DFT results

tetragonal WSi2 (space group I4/mmm) / DFT (PBE) / formation enthalpy: -0.34 eV/atom; vs observed: formation enthalpy -92 kJ/mol (MoSi2-type, C11b, 298 K)
CdZnO2 (space group Pmc2_1) / DFT (PBE) (remark: doubtful: it includes the strain energy of another functional's geometry) / formation enthalpy: -1.15 eV/atom
Ga6As4BiSb (space group P-4m2), (1,1) superlattice / MACE-MPA-0 (machine-learned potential) / formation enthalpy: -0.23 eV/atom
Li4Ag2BiSb (space group P-4m2), (3,3) superlattice / DFT (PBEsol) / formation enthalpy: -0.42 eV/atom